[HSE06 on r²SCAN geometries] amorphous In-Ga-Zn oxide (In:Ga:Zn = 2:3:1), O atom (bonded to 3 Ga; to 1 In and 3 Ga without the defect; 3.11 Å from the defect) at an O vacancy holding one H (charge -1; as H on metal; the missing O was bonded to 2 In, 1 Ga and 1 Zn; nearest metals In at 1.7 Å, Zn at 2.2 Å, Ga at 2.3 Å, In at 3.1 Å and Ga at 3.4 Å) (remark: such values missed their lab check; a learned potential made the glass; it may ionize in a larger cell; metals trap two of the electrons, and in HSE06 such forms are almost never as stable as charge +1): quadrupole coupling C_Q of ¹⁷O = 4.39 MHz
[HSE06 on r²SCAN geometries] a-In–Ga–Zn–O with cation ratio In:Ga:Zn = 3:1:2, O atom (bonded to 2 In, 1 Ga and 1 Zn; 3.30 Å from the defect) at an O vacancy with one H 3.3 Å away (charge -1; as H on metal; the missing O was bonded to 3 In and 1 Zn; the metals nearest to the vacant site are In at 1.7 Å, In at 2.1 Å, In at 2.5 Å, In at 2.7 Å and Zn at 3.7 Å) (remark: such values missed their lab check; a learned potential made the glass; it may ionize in a larger cell; metals trap two of the electrons, and in HSE06 such forms are almost never as stable as charge +1): quadrupole coupling C_Q of ¹⁷O = 3.25 MHz
[r2SCAN meta-GGA] amorphous In-Ga mixed oxide with a molar In-to-Ga ratio of 1:5, O atom (bonded to 3 Ga; 3.80 Å from the defect) at an O vacancy holding one H (charge +1; as H on metal; the missing O was bonded to 3 Ga; nearest metals Ga at 2.0 Å, Ga at 2.1 Å, Ga at 2.2 Å, In at 3.5 Å and In at 3.7 Å) (remark: such values missed their lab check; a learned potential made the glass): quadrupole coupling C_Q of ¹⁷O = 6.02 MHz, field-gradient asymmetry η = 0.19
[r2SCAN meta-GGA] amorphous Ga-Zn oxide (Ga:Zn = 5:1), O atom (bonded to 2 Ga and 1 Zn at 1.83 to 1.94 Å), defect-free, quenched sample 3 (remark: such values missed their lab check; a learned potential made the glass): quadrupole coupling C_Q of ¹⁷O = 5.65 MHz, field-gradient asymmetry η = 0.36
[r2SCAN meta-GGA] Ga₂O₃ in the amorphous state, O atom (bonded to 3 Ga at 1.86 to 1.95 Å) (the higher in coupling of 2 such), defect-free, quenched sample 6 (remark: such values missed their lab check; a learned potential made the glass): quadrupole coupling C_Q of ¹⁷O = 6.11 MHz, field-gradient asymmetry η = 0.54
[HSE06 on r²SCAN geometries] amorphous In-Zn oxide (In:Zn = 1:2), O atom (bonded to 2 In and 2 Zn; 4.00 Å from the defect) at interstitial H (charge -1; as H on metal; nearest metals Zn at 1.6 Å, In at 1.9 Å, Zn at 2.1 Å, Zn at 2.6 Å and Zn at 3.2 Å) (remark: such values missed their lab check; a learned potential made the glass; usually not the lowest form at this charge): quadrupole coupling C_Q of ¹⁷O = 2.05 MHz
[LAK on r²SCAN geometries] amorphous In-Ga mixed oxide with a molar In-to-Ga ratio of 1:2, O atom (bonded to 1 In and 2 Ga; 3.89 Å from the defect) at an O vacancy holding one H (charge -1; as H on metal; the missing O was bonded to 3 Ga; nearest metals Ga at 1.9 Å, Ga at 2.1 Å, Ga at 2.4 Å, Ga at 2.7 Å and Ga at 3.4 Å) (remark: such values missed their lab check; a learned potential made the glass; it may ionize in a larger cell; metals trap two of the electrons, and in HSE06 such forms are almost never as stable as charge +1): quadrupole coupling C_Q of ¹⁷O = 4.87 MHz
[HSE06 on r²SCAN geometries] amorphous InGaZnO4, O atom (bonded to 1 In, 1 Ga and 2 Zn; 3.96 Å from the defect) at an O vacancy with one H 2.3 Å away (charge -1; as H on metal; the missing O was bonded to 3 In and 1 Ga; the metals nearest to the vacant site are In at 1.9 Å, In at 1.9 Å, Ga at 2.1 Å, In at 2.6 Å and Ga at 3.6 Å) (remark: such values missed their lab check; a learned potential made the glass; it may ionize in a larger cell; metals trap two of the electrons, and in HSE06 such forms are almost never as stable as charge +1; the sign means little, as η is near 1): quadrupole coupling C_Q of ¹⁷O = -2.80 MHz
[LAK on r²SCAN geometries] amorphous Ga-Zn mixed oxide with a molar Ga-to-Zn ratio of 1:1, O atom (bonded to 1 Ga and 2 Zn; to 2 Ga and 2 Zn without the defect; 3.27 Å from the defect) at an O vacancy holding one H (charge +1; as H on metal; the missing O was bonded to 1 Ga and 2 Zn; nearest metals Ga at 1.7 Å, Zn at 2.0 Å, Zn at 2.2 Å, Zn at 2.9 Å and Zn at 3.8 Å) (remark: such values missed their lab check; a learned potential made the glass): quadrupole coupling C_Q of ¹⁷O = 2.82 MHz
[HSE06 on r²SCAN geometries] a-In–Ga–Zn–O with cation ratio In:Ga:Zn = 1:4:1, O atom (bonded to 2 Ga and 1 Zn; to 3 Ga and 1 Zn without the defect; 3.45 Å from the defect) at interstitial H (charge -1; as a hydroxyl; nearest metals Ga at 2.5 Å, Ga at 2.5 Å, Ga at 2.7 Å, Ga at 2.9 Å and Zn at 2.9 Å) (remark: such values missed their lab check; a learned potential made the glass; metals trap two of the electrons, and in HSE06 such forms are almost never as stable as charge +1; includes a lasting rearrangement of the glass): quadrupole coupling C_Q of ¹⁷O = 4.28 MHz
[HSE06 on r²SCAN geometries] a-In–Ga–Zn–O with cation ratio In:Ga:Zn = 4:1:1, O atom (bonded to 4 In at 2.10 to 2.62 Å), defect-free, quenched sample 6 (remark: such values missed their lab check; a learned potential made the glass): quadrupole coupling C_Q of ¹⁷O = 1.92 MHz
[r2SCAN meta-GGA] a-In–Ga–Zn–O with cation ratio In:Ga:Zn = 10:1:1, O atom (bonded to 2 In and 1 Zn; 2.82 Å from the defect) at an O vacancy with one H 3.3 Å away (charge -1; as H on metal; the missing O was bonded to 2 Ga and 1 Zn; the metals nearest to the vacant site are Ga at 1.6 Å, In at 2.0 Å, Ga at 2.2 Å, Zn at 3.3 Å and In at 3.7 Å) (remark: such values missed their lab check; a learned potential made the glass; it may ionize in a larger cell; metals trap two of the electrons, and in HSE06 such forms are almost never as stable as charge +1; includes a lasting rearrangement of the glass): quadrupole coupling C_Q of ¹⁷O = -3.37 MHz, field-gradient asymmetry η = 0.68
[LAK on r²SCAN geometries] amorphous In-Ga mixed oxide with a molar In-to-Ga ratio of 1:1, O atom (bonded to 2 In and 1 Ga; 2.75 Å from the defect) at an O vacancy holding one H (charge +1; as H on metal; the missing O was bonded to 3 In and 1 Ga; nearest metals In at 2.0 Å, In at 2.1 Å, Ga at 2.4 Å, In at 2.6 Å and In at 3.8 Å) (remark: such values missed their lab check; a learned potential made the glass): quadrupole coupling C_Q of ¹⁷O = 4.56 MHz
[HSE06 on r²SCAN geometries] a-In–Ga–Zn–O with cation ratio In:Ga:Zn = 3:2:1, O atom (bonded to 2 In and 2 Zn; 3.62 Å from the defect) at interstitial H (charge +1; as a hydroxyl; nearest metals In at 2.4 Å, In at 2.6 Å, Ga at 3.0 Å, In at 3.1 Å and In at 3.3 Å) (remark: such values missed their lab check; a learned potential made the glass; the sign means little, as η is near 1): quadrupole coupling C_Q of ¹⁷O = -1.48 MHz
[r2SCAN meta-GGA] amorphous Ga-Zn mixed oxide with a molar Ga-to-Zn ratio of 1:2, O atom (bonded to 2 Ga and 2 Zn; to 1 Ga and 2 Zn without the defect; 2.50 Å from the defect) at an O vacancy (charge 0; the missing O was bonded to 2 Ga and 1 Zn; nearest metals Zn at 1.5 Å, Ga at 1.9 Å, Ga at 2.4 Å, Zn at 3.2 Å and Zn at 3.4 Å) (remark: such values missed their lab check; a learned potential made the glass): quadrupole coupling C_Q of ¹⁷O = -3.91 MHz, field-gradient asymmetry η = 0.84
[HSE06 on r²SCAN geometries] a-In–Ga–Zn–O with cation ratio In:Ga:Zn = 5:1:6, O atom (bonded to 3 In and 1 Zn; 3.03 Å from the defect) at interstitial H (charge -1; as H on metal; nearest metals In at 1.9 Å, In at 2.1 Å, Zn at 2.7 Å, Zn at 2.9 Å and In at 3.1 Å) (remark: such values missed their lab check; a learned potential made the glass; usually not the lowest form at this charge; the sign means little, as η is near 1): quadrupole coupling C_Q of ¹⁷O = -3.86 MHz
[HSE06 on r²SCAN geometries] In₂O₃ in the amorphous state, O atom (bonded to 4 In; 3.61 Å from the defect) at interstitial H (charge +1; as a hydroxyl; nearest metals In at 2.4 Å, In at 2.7 Å, In at 2.8 Å, In at 2.9 Å and In at 3.7 Å) (remark: such values missed their lab check; a learned potential made the glass; the sign means little, as η is near 1): quadrupole coupling C_Q of ¹⁷O = 1.64 MHz
[HSE06 on r²SCAN geometries] a-In–Ga–Zn–O with cation ratio In:Ga:Zn = 2:1:3, O atom (bonded to 1 In, 1 Ga and 1 Zn at 1.82 to 2.19 Å), defect-free, quenched sample 4 (remark: such values missed their lab check; a learned potential made the glass; the sign means little, as η is near 1): quadrupole coupling C_Q of ¹⁷O = -5.37 MHz
[r2SCAN meta-GGA] amorphous In-Ga mixed oxide with a molar In-to-Ga ratio of 3:1, O atom (bonded to 3 In and 1 Ga; 2.76 Å from the defect) at an O vacancy (charge 0; the missing O was bonded to 2 In and 2 Ga; nearest metals Ga at 1.5 Å, Ga at 1.7 Å, In at 2.5 Å, In at 2.7 Å and In at 3.6 Å) (remark: such values missed their lab check; a learned potential made the glass): quadrupole coupling C_Q of ¹⁷O = 1.55 MHz, field-gradient asymmetry η = 0.86
[HSE06 on r²SCAN geometries] amorphous Ga-Zn mixed oxide with a molar Ga-to-Zn ratio of 2:1, O atom (bonded to 2 Ga and 1 Zn; 3.33 Å from the defect) at an O vacancy (charge 0; the missing O was bonded to 2 Ga and 1 Zn; nearest metals Ga at 1.4 Å, Ga at 1.7 Å, Zn at 2.1 Å, Ga at 3.5 Å and Ga at 3.8 Å) (remark: such values missed their lab check; a learned potential made the glass): quadrupole coupling C_Q of ¹⁷O = 5.14 MHz
[HSE06 on r²SCAN geometries] amorphous In-Zn mixed oxide with a molar In-to-Zn ratio of 1:3, O atom (bonded to 4 Zn at 1.88 to 1.99 Å) (the lower in coupling of 2 such), defect-free, quenched sample 6 (remark: such values missed their lab check; a learned potential made the glass): quadrupole coupling C_Q of ¹⁷O = -1.52 MHz
[LAK on r²SCAN geometries] amorphous Ga-Zn mixed oxide with a molar Ga-to-Zn ratio of 1:5, O atom (bonded to 4 Zn; 2.91 Å from the defect) at an O vacancy holding one H (charge -1; as H on metal; the missing O was bonded to 5 Zn; nearest metals Zn at 2.0 Å, Zn at 2.0 Å, Zn at 2.2 Å, Zn at 2.4 Å and Zn at 2.5 Å) (remark: such values missed their lab check; a learned potential made the glass; it may ionize in a larger cell; metals trap two of the electrons, and in HSE06 such forms are almost never as stable as charge +1; the sign means little, as η is near 1): quadrupole coupling C_Q of ¹⁷O = -3.14 MHz
[HSE06 on r²SCAN geometries] amorphous In-Ga oxide (In:Ga = 2:1), O atom (bonded to 2 In and 2 Ga at 1.91 to 2.32 Å), defect-free, quenched sample 7 (remark: such values missed their lab check; a learned potential made the glass): quadrupole coupling C_Q of ¹⁷O = 2.81 MHz
[r2SCAN meta-GGA] amorphous In-Ga-Zn oxide (In:Ga:Zn = 1:2:1), O atom (bonded to 2 In and 2 Ga; 3.77 Å from the defect) at interstitial H (charge -1; as a hydroxyl; nearest metals Zn at 2.3 Å, Zn at 2.4 Å, Zn at 2.6 Å, Ga at 2.8 Å and Ga at 3.5 Å) (remark: such values missed their lab check; a learned potential made the glass; metals trap two of the electrons, and in HSE06 such forms are almost never as stable as charge +1; includes a lasting rearrangement of the glass): quadrupole coupling C_Q of ¹⁷O = 2.81 MHz, field-gradient asymmetry η = 0.72